We ran r²SCAN+D3(BJ) on ruthenium diselenide [C2/m, monoclinic] and found that its DOS near EF (about ±0.4 eV) is 0.309 states/eV per atom.
When W_Hf in HfMoGe [P31m, trigonal] (1 in every 9 substituted) is calculated with r²SCAN+SOC (remark: doubtful: it includes the strain energy of another functional's geometry), the substitution energy E_sub is 1.77 eV.
We ran LDA on a 2D sheet of Pb2HgO2Cl2 [C2/m, monoclinic] (N = 2 layers) and found that its valence band maximum below the vacuum level is 6.02 eV.
When the Ag3Cu7 (110) surface [Pmmm, orthorhombic] (4.0 Å slab) is calculated with GGA-PBEsol (remark: doubtful: the cells may differ in a second way, such as a distortion that only some of them made, so their differences needn't come from the stated change), the WF is 4.62 eV.
When Sb substituting for Si in Ba5Ga5Si [P-6m2] (1 in 4) is calculated with BEEF-vdW (remark: doubtful: it includes the strain energy of another functional's geometry), the substitution energy E_sub is -1.99 eV.
We ran GGA-PBEsol on a neutral Ti vacancy (site 3 of 4) in HfTi5C3 [C2/m] (36-atom cell) and found that its DOS near EF (about ±0.4 eV) is 0.725 states/eV per atom.
When the CaSc2In3 (101) surface [P4/mmm, tetragonal] (13.6 Å slab) is calculated with r²SCAN, the E_surf is 1.01 J/m2.
When Ge_Li in lithium niobite (LiNbO2) (1 in every 8 substituted) is calculated with GGA-PBEsol, the substitution energy E_sub is 6.51 eV.
We ran r²SCAN on a slab cut parallel to the (110) plane of TiTaMoIr (≈9 Å thick, Ir → Co substitution at the outermost Ir sites) and found that its WF is 4.52 eV.
We ran MACE-MPA-0 (machine-learned potential) on RuPtNi2 [I-4m2, tetragonal] (remark: without LO-TO splitting) and found that its highest-frequency Γ mode without LO–TO splitting is 215 cm⁻¹.
We ran HSE06 on Mg3YScCo2 [C2/m, monoclinic] (remark: doubtful: the reference from which the result counts may be unsound) and found that its excess enthalpy over a mechanical mixture of Cmmm Mg3Y2Co2 and Cmmm Mg3Sc2Co2 is 13.31 meV per atom.
We ran HSE06 on Te_S (3-fold site) in LaCuS2 [P21/c, monoclinic] (1 in every 16 substituted) and found that its computed largest energy gap near the Fermi level is 1.961 eV and its computed energy of the lowest unoccupied state relative to the highest occupied state is 1.961 eV.
We ran r²SCAN on the BaZnSn (11-20) surface [P63/mmc, hexagonal] (4.6 Å slab) and found that its conduction band minimum below the vacuum level is 2.58 eV.
When V_Ag^× (next to 2 Ag, 4 Cu, 2 Ni and 4 Sn) in Ag2Cu3NiSn2 [Pm, monoclinic] (32-atom cell, μi = μi(pure element)) is calculated with GGA-PBEsol, the E_form is 0.37 eV.
We ran r²SCAN0 on Cd_Sn^× in PbCdSn2Se4 [Pmmm, orthorhombic] (32-site supercell) (remark: doubtful: the k-mesh, or the interpolation on it, may be too coarse) and found that its computed largest energy gap near the Fermi level is 0.334 eV.
When BaInP [P4/nmm, tetragonal] is calculated with r²SCAN+SOC, the V/N is 33.4 Å^3/atom.
When the (11-20) surface of SrMgCu2Ga2 [P-3m1] (8.5 Å film) is calculated with HSE06, the DOS near EF (about ±0.2 eV) is 0.341 states/eV per atom.
When a 2D sheet of Cu2CrS4 is calculated with HSE06, the conduction band minimum below the vacuum level is 4.71 eV.
We ran GGA-PBEsol on the InGa3AsSb3 (11-20) surface [R3m, rhombohedral] (6.5 Å slab) and found that its conduction band minimum below the vacuum level is 4.66 eV.
When a slab cut parallel to the (11-20) plane of Y4C2Te (thickness ≈ 7 Å, indices referred to the ordered cell) is calculated with LDA, the DOS near EF (about ±0.2 eV) is 0.330 states/eV per atom.
When the Ge2Si (101) surface [I41/amd, tetragonal] (3.9 Å layer with hydrogen surface passivation) is calculated with r²SCAN, the nucleus-to-nucleus film thickness excluding hydrogen atoms is 2.812 angstrom and the shortest distance between non-H atoms is 2.377 angstrom.
We ran HSE06 on the Nb2Ru (001) surface [I4/mmm, tetragonal] (19.1 Å slab) (remark: doubtful: it includes the strain energy of another functional's geometry) and found that its E_surf is 3.65 J/m2.
We ran LDA on TiSiC2 [P3m1, trigonal] and found that its direction-averaged hole mass mh (harmonic mean) is 0.363 m0.
We ran r²SCAN on Sr3Fe2GaO9 [P-3m1] (remark: doubtful) and found that its spin polarization near the Fermi level is 58.90 %.
We ran GGA-PBEsol on V_Bi^× in a sheet of NiBi2F8 (33-site supercell) (remark: doubtful) and found that its valence band maximum below the vacuum level is 7.73 eV.
When the Sc6PtTe2 (10-10) surface [P-62m, hexagonal] (6.7 Å slab) is calculated with HSE12, the WF is 3.20 eV.
When Sn_Al in Mg6ZnAl [P-6m2, hexagonal] (1 in every 6 substituted) is calculated with LDA (remark: doubtful: it includes the strain energy of another functional's geometry), the substitution energy E_sub is -0.35 eV.
We ran r²SCAN on V_O^× in LiTiNO [Pmmn, orthorhombic] (32-site supercell) (remark: doubtful: the moment doesn't fit the electron count, so bands are partly filled on this k-mesh) and found that its cell spin magnetic moment is 0.762 μ_B and its maximum local spin moment is 0.059 μ_B.
We ran GGA-PBEsol on the TaPt (110) surface [P4/mmm, tetragonal] (13.8 Å slab) and found that its WF is 4.57 eV.
We ran HSE06 on V_Sb^× (site 1 of 2) in CdSbO3 [R3, rhombohedral] (30-atom cell, μi = μi(pure element)) (remark: doubtful: it includes the strain energy of another functional's geometry) and found that its E_form is 2.03 eV.
We ran GGA-PBEsol on Cd_Cu in copper aluminium diselenide [P42/m, tetragonal] (1 in every 8 substituted) and found that its cell spin magnetic moment is 0.926 μ_B and its maximum local spin moment is 0.205 μ_B.
We ran r²SCAN+rVV10 on Ag4Pt5 [I4/mmm, tetragonal] (remark: doubtful: it includes the strain energy of another functional's geometry) and found that its formation energy per atom is 0.03 eV atom⁻¹.